DFT results

Task: estimate the DFT-PBEsol result for RbKCdSi in Amm2.
Answer: formation energy 0.00 eV per atom

Q: What does DFT-HSE06 give for AgPtLa2Mg4 in Amm2 (remark: doubtful: it includes the strain energy of another functional's geometry)?
A: The formation energy is -0.52 eV per atom.

Q: What does DFT-r2SCAN give for Sn3SiO8 in P2/m?
A: The formation energy is -2.02 eV per atom.

Task: estimate the DFT-HSE06 result for Y4Au3Zn in P4/mmm (remark: doubtful: it includes the strain energy of another functional's geometry).
Answer: formation energy -0.78 eV per atom

Task: estimate the DFT-PBEsol result for Sc6Sb5Se in C2/m.
Answer: formation energy -1.11 eV per atom

Q: What does DFT-r2SCAN give for Hf4Fe4Ir2Rh2AlIn3 in Fmm2?
A: The formation energy is -0.45 eV per atom.

Q: What does DFT-r2SCAN give for Cu2BaSe2 in Pnma (remark: doubtful: it includes the strain energy of another functional's geometry)?
A: The formation energy is -1.05 eV per atom.

Q: What does DFT-r2SCAN give for Ga3Al3Co5 in Imm2?
A: The formation energy is -0.36 eV per atom.